Computed values

Formula	Space group	Theory	Electronic density of states near the Fermi level (within about 0.2 eV) [states/eV per atom]
Ca₂PtZn₂	Immm	r²SCAN	0.563